crystal; functional; remark; result
isolated Cu adatom on Re(0001); transition-state theory on PBEsol with r2SCAN+rVV10's prefactor; the same calculation in r2SCAN+rVV10 missed its lab check on barriers; "rate per path of hopping in the easiest direction (25 °C) 9.5e+08 s⁻¹; rate per path of hopping in the easiest direction (100 °C) 4.6e+09 s⁻¹; rate per path of hopping in the easiest direction (250 °C) 2.8e+10 s⁻¹; rate per path of hopping in the easiest direction (400 °C) 7.4e+10 s⁻¹"
isolated B adatom on Ti(0001); transition-state theory on PBEsol; "the same calculation in r2SCAN+rVV10 missed its lab check on barriers; the adatom is metastable, as it's lower once it enters or rearranges the surface; the program warned about an electronic state; the prefactor is assumed, and may be tenfold off"; "rate per path of hopping in the easiest direction (25 °C) 5.4e+09 s⁻¹; rate per path of hopping in the easiest direction (100 °C) 2.8e+10 s⁻¹; rate per path of hopping in the easiest direction (250 °C) 2e+11 s⁻¹; rate per path of hopping in the easiest direction (400 °C) 6.2e+11 s⁻¹"
isolated Sb adatom on Pt(111); transition-state theory on r2SCAN+rVV10; "this method missed its lab check on barriers; the program warned about an electronic state"; "rate per path of hopping in the easiest direction (25 °C) 3.3e+07 s⁻¹; rate per path of hopping in the easiest direction (100 °C) 3.1e+08 s⁻¹; rate per path of hopping in the easiest direction (250 °C) 4.1e+09 s⁻¹; rate per path of hopping in the easiest direction (400 °C) 1.7e+10 s⁻¹"
isolated Mg adatom on Mo(211); transition-state theory on RPBE with r2SCAN+rVV10's prefactor; the same calculation in r2SCAN+rVV10 missed its lab check on barriers; "rate per path of hopping in the easiest direction (25 °C) 9e+08 s⁻¹; rate per path of hopping in the easiest direction (100 °C) 4.6e+09 s⁻¹; rate per path of hopping in the easiest direction (250 °C) 3e+10 s⁻¹; rate per path of hopping in the easiest direction (400 °C) 8.5e+10 s⁻¹"
a single Mn adatom on monolayer WS2; transition-state theory on r2SCAN+rVV10; "this method missed its lab check on barriers; functionals disagree on its spin; only a scale, as the barrier is under 3 kT"; rate per path of hopping in the easiest direction (400 °C) 2.7e+11 s⁻¹
single Si adatom on 4H-SiC(0001), with one H on each top Si atom; transition-state theory on PBEsol; "the same calculation in r2SCAN+rVV10 missed its lab check on barriers; the adatom is metastable, as it's lower once it enters or rearranges the surface; it has partly or wholly broken a bond of the surface; the prefactor is assumed, and may be tenfold off"; "rate per path of hopping in the easiest direction (25 °C) 0.030 s⁻¹; rate per path of hopping in the easiest direction (100 °C) 28 s⁻¹; rate per path of hopping in the easiest direction (250 °C) 75000 s⁻¹; rate per path of hopping in the easiest direction (400 °C) 6.4e+06 s⁻¹"
single Mo atom adsorbed on the Ag(111) surface at a biaxial tensile strain of 1.5%; transition-state theory on r2SCAN+rVV10; "not checked against measurements; only a scale, as the barrier is under 3 kT"; "rate per path of hopping in the easiest direction (25 °C) 2.8e+11 s⁻¹; rate per path of hopping in the easiest direction (100 °C) 3.8e+11 s⁻¹; rate per path of hopping in the easiest direction (250 °C) 5.2e+11 s⁻¹; rate per path of hopping in the easiest direction (400 °C) 6.3e+11 s⁻¹"
a single S adatom on Al(100); transition-state theory on RPBE with r2SCAN+rVV10's prefactor; the same calculation in r2SCAN+rVV10 missed its lab check on barriers; "rate per path of hopping in the easiest direction (25 °C) 1.9e+09 s⁻¹; rate per path of hopping in the easiest direction (100 °C) 9e+09 s⁻¹; rate per path of hopping in the easiest direction (250 °C) 5.1e+10 s⁻¹; rate per path of hopping in the easiest direction (400 °C) 1.3e+11 s⁻¹"
single Sn adatom on bare CoSi2(111), ending in a Si-Co-Si trilayer; transition-state theory on rev-vdW-DF2 with r2SCAN+rVV10's prefactor; the same calculation in r2SCAN+rVV10 missed its lab check on barriers; "rate per path of hopping in the easiest direction (25 °C) 190 s⁻¹; rate per path of hopping in the easiest direction (100 °C) 19000 s⁻¹; rate per path of hopping in the easiest direction (250 °C) 3.9e+06 s⁻¹; rate per path of hopping in the easiest direction (400 °C) 7.3e+07 s⁻¹"
Cl monomer on bare RuAl(110); transition-state theory on r2SCAN+rVV10 with rev-vdW-DF2's prefactor; "this method missed its lab check on barriers; the program warned about an electronic state; the slab's magnetism may be an artefact"; "rate per path of hopping in the easiest direction (25 °C) 1.1e+08 s⁻¹; rate per path of hopping in the easiest direction (100 °C) 8.2e+08 s⁻¹; rate per path of hopping in the easiest direction (250 °C) 8.4e+09 s⁻¹; rate per path of hopping in the easiest direction (400 °C) 3.1e+10 s⁻¹"
a single Sb adatom on Zr(0001); transition-state theory on r2SCAN+rVV10 with PBEsol's prefactor; "this method missed its lab check on barriers; the slab's magnetism may be an artefact"; rate per path of hopping in the easiest direction (25 °C) 8.7e+10 s⁻¹
Au monomer on bare MgO(100); transition-state theory on rev-vdW-DF2 with r2SCAN+rVV10's prefactor; the same calculation in r2SCAN+rVV10 missed its lab check on barriers; "rate per path of hopping in the easiest direction (25 °C) 2.1e+07 s⁻¹; rate per path of hopping in the easiest direction (100 °C) 1.6e+08 s⁻¹; rate per path of hopping in the easiest direction (250 °C) 1.7e+09 s⁻¹; rate per path of hopping in the easiest direction (400 °C) 6.3e+09 s⁻¹"
isolated In_ad on θ-TaN(0001) (clean, Ta termination); transition-state theory on r2SCAN+rVV10 with rev-vdW-DF2's prefactor; "this method missed its lab check on barriers; the program warned about an electronic state; the slab's magnetism may be an artefact"; "rate per path of hopping in the easiest direction (25 °C) 1.9e+10 s⁻¹; rate per path of hopping in the easiest direction (100 °C) 4.5e+10 s⁻¹"
a single Ag adatom on Ta(110) under 3% of biaxial compression; transition-state theory on PBEsol with r2SCAN+rVV10's prefactor; not checked against measurements; "rate per path of hopping in the easiest direction (25 °C) 2.7e+07 s⁻¹; rate per path of hopping in the easiest direction (100 °C) 2.2e+08 s⁻¹; rate per path of hopping in the easiest direction (250 °C) 2.6e+09 s⁻¹; rate per path of hopping in the easiest direction (400 °C) 9.9e+09 s⁻¹"
isolated Mg adatom on Ni(100); transition-state theory on r2SCAN+rVV10 with RPBE's prefactor; this method missed its lab check on barriers; "rate per path of hopping in the easiest direction (25 °C) 4.3e+06 s⁻¹; rate per path of hopping in the easiest direction (100 °C) 6.9e+07 s⁻¹; rate per path of hopping in the easiest direction (250 °C) 1.6e+09 s⁻¹; rate per path of hopping in the easiest direction (400 °C) 9.4e+09 s⁻¹"
one Co atom adsorbed on two Cu monolayers grown pseudomorphically on Ir(111); transition-state theory on RPBE with r2SCAN+rVV10's prefactor; "not checked against measurements; the added element's arrangement is assumed; only a scale, as the barrier is under 3 kT"; "rate per path of hopping in the easiest direction (25 °C) 1.1e+12 s⁻¹; rate per path of hopping in the easiest direction (100 °C) 1.5e+12 s⁻¹; rate per path of hopping in the easiest direction (250 °C) 2e+12 s⁻¹; rate per path of hopping in the easiest direction (400 °C) 2.4e+12 s⁻¹"
isolated In adatom on Rh(110); transition-state theory on r2SCAN+rVV10 with PBEsol's prefactor; "this method missed its lab check on barriers; the slab's magnetism may be an artefact"; "rate per path of hopping in the easiest direction (25 °C) 1.2e+07 s⁻¹; rate per path of hopping in the easiest direction (100 °C) 1.3e+08 s⁻¹; rate per path of hopping in the easiest direction (250 °C) 2e+09 s⁻¹; rate per path of hopping in the easiest direction (400 °C) 9e+09 s⁻¹"
single Ga adatom on 1L h-BN; transition-state theory on rev-vdW-DF2 with r2SCAN+rVV10's prefactor; "the same calculation in r2SCAN+rVV10 missed its lab check on barriers; only a scale, as the barrier is under 3 kT"; "rate per path of hopping in the easiest direction (25 °C) 3.5e+11 s⁻¹; rate per path of hopping in the easiest direction (100 °C) 4.1e+11 s⁻¹; rate per path of hopping in the easiest direction (250 °C) 4.9e+11 s⁻¹; rate per path of hopping in the easiest direction (400 °C) 5.4e+11 s⁻¹"
one In adatom on Si(111):F (one F on each surface Si); transition-state theory on rev-vdW-DF2 with r2SCAN+rVV10's prefactor; "the same calculation in r2SCAN+rVV10 missed its lab check on barriers; an idealized termination"; rate per path of hopping in the easiest direction (25 °C) 2.8e+10 s⁻¹
isolated Os adatom on single-layer WSe₂; transition-state theory on r2SCAN+rVV10; "this method missed its lab check on barriers; the adatom is metastable, as it's lower once it enters or rearranges the surface; assumes that the spin changes freely along the path"; "rate per path of hopping in the easiest direction (25 °C) 3.3e-05 s⁻¹; rate per path of hopping in the easiest direction (100 °C) 0.13 s⁻¹; rate per path of hopping in the easiest direction (250 °C) 1600 s⁻¹; rate per path of hopping in the easiest direction (400 °C) 290000 s⁻¹"
a single Pb adatom on bare TiN(100); transition-state theory on RPBE with r2SCAN+rVV10's prefactor; "the same calculation in r2SCAN+rVV10 missed its lab check on barriers; the program warned about an electronic state"; "rate per path of hopping in the easiest direction (25 °C) 6300 s⁻¹; rate per path of hopping in the easiest direction (100 °C) 280000 s⁻¹; rate per path of hopping in the easiest direction (250 °C) 2.2e+07 s⁻¹; rate per path of hopping in the easiest direction (400 °C) 2.4e+08 s⁻¹"
a single Co adatom on monolayer 1T-PtS2; transition-state theory on r2SCAN+rVV10; "this method missed its lab check on barriers; may depend on the cell and k-mesh; assumes that the spin changes freely along the path"; "rate per path of hopping in the easiest direction (25 °C) 1.3e+09 s⁻¹; rate per path of hopping in the easiest direction (100 °C) 6.9e+09 s⁻¹; rate per path of hopping in the easiest direction (250 °C) 4.5e+10 s⁻¹; rate per path of hopping in the easiest direction (400 °C) 1.3e+11 s⁻¹"
one chromium atom adsorbed on a 1T-phase ZrS₂ monolayer; transition-state theory on rev-vdW-DF2 with r2SCAN+rVV10's prefactor; "the same calculation in r2SCAN+rVV10 missed its lab check on barriers; a closer site of lower spin may have been missed"; "rate per path of hopping in the easiest direction (25 °C) 2.1 s⁻¹; rate per path of hopping in the easiest direction (100 °C) 640 s⁻¹; rate per path of hopping in the easiest direction (250 °C) 440000 s⁻¹; rate per path of hopping in the easiest direction (400 °C) 1.6e+07 s⁻¹"
a single Cr adatom on W(100); transition-state theory on RPBE with r2SCAN+rVV10's prefactor; "the same calculation in r2SCAN+rVV10 missed its lab check on barriers; functionals disagree on its spin"; "rate per path of hopping in the easiest direction (25 °C) 0.00093 s⁻¹; rate per path of hopping in the easiest direction (100 °C) 1.3 s⁻¹; rate per path of hopping in the easiest direction (250 °C) 5400 s⁻¹; rate per path of hopping in the easiest direction (400 °C) 540000 s⁻¹"
one gold atom adsorbed on a 1T-phase SnS₂ monolayer; transition-state theory on PBEsol with r2SCAN+rVV10's prefactor; the same calculation in r2SCAN+rVV10 missed its lab check on barriers; "rate per path of hopping in the easiest direction (25 °C) 84 s⁻¹; rate per path of hopping in the easiest direction (100 °C) 13000 s⁻¹; rate per path of hopping in the easiest direction (250 °C) 3.9e+06 s⁻¹; rate per path of hopping in the easiest direction (400 °C) 9.3e+07 s⁻¹"
isolated Os adatom on Ru(0001); transition-state theory on r2SCAN+rVV10; this method missed its lab check on barriers; "rate per path of hopping in the easiest direction (25 °C) 9.8 s⁻¹; rate per path of hopping in the easiest direction (100 °C) 2100 s⁻¹; rate per path of hopping in the easiest direction (250 °C) 910000 s⁻¹; rate per path of hopping in the easiest direction (400 °C) 2.7e+07 s⁻¹"
isolated Cr adatom on Pd(100); transition-state theory on RPBE with PBEsol's prefactor; "the same calculation in r2SCAN+rVV10 missed its lab check on barriers; the slab's magnetism may be an artefact"; "rate per path of hopping in the easiest direction (25 °C) 4.0 s⁻¹; rate per path of hopping in the easiest direction (100 °C) 1000 s⁻¹; rate per path of hopping in the easiest direction (250 °C) 600000 s⁻¹; rate per path of hopping in the easiest direction (400 °C) 2e+07 s⁻¹"
isolated Y adatom on Au(100); transition-state theory on PBEsol with r2SCAN+rVV10's prefactor; "the same calculation in r2SCAN+rVV10 missed its lab check on barriers; the adatom is metastable, as it's lower once it enters or rearranges the surface"; "rate per path of hopping in the easiest direction (25 °C) 0.086 s⁻¹; rate per path of hopping in the easiest direction (100 °C) 44 s⁻¹; rate per path of hopping in the easiest direction (250 °C) 54000 s⁻¹; rate per path of hopping in the easiest direction (400 °C) 2.8e+06 s⁻¹"
isolated Zr adatom on Hf(0001); transition-state theory on RPBE with PBEsol's prefactor; "the same calculation in r2SCAN+rVV10 missed its lab check on barriers; the slab's magnetism may be an artefact; only a scale, as the barrier is under 3 kT"; "rate per path of hopping in the easiest direction (25 °C) 1.4e+11 s⁻¹; rate per path of hopping in the easiest direction (100 °C) 2.3e+11 s⁻¹; rate per path of hopping in the easiest direction (250 °C) 3.9e+11 s⁻¹; rate per path of hopping in the easiest direction (400 °C) 5.2e+11 s⁻¹"
single W adatom on one layer of pseudomorphic Zn on Cu(111); transition-state theory on PBEsol; "not checked against measurements; the adatom is only metastable, as it can enter the surface; the adatom is metastable, as it's lower once it enters or rearranges the surface; functionals disagree on its spin; the added element's arrangement is assumed; the prefactor is assumed, and may be tenfold off"; "rate per path of hopping in the easiest direction (25 °C) 21000 s⁻¹; rate per path of hopping in the easiest direction (100 °C) 1.3e+06 s⁻¹; rate per path of hopping in the easiest direction (250 °C) 1.6e+08 s⁻¹; rate per path of hopping in the easiest direction (400 °C) 2.5e+09 s⁻¹"
isolated Sn adatom on Os(0001); transition-state theory on r2SCAN+rVV10; this method missed its lab check on barriers; "rate per path of hopping in the easiest direction (25 °C) 6e+09 s⁻¹; rate per path of hopping in the easiest direction (100 °C) 1.8e+10 s⁻¹; rate per path of hopping in the easiest direction (250 °C) 6.3e+10 s⁻¹"
S monomer on bare InAs(110); transition-state theory on r2SCAN+rVV10; this method missed its lab check on barriers; "rate per path of hopping in the easiest direction (25 °C) 0.12 s⁻¹; rate per path of hopping in the easiest direction (100 °C) 71 s⁻¹; rate per path of hopping in the easiest direction (250 °C) 100000 s⁻¹; rate per path of hopping in the easiest direction (400 °C) 6e+06 s⁻¹"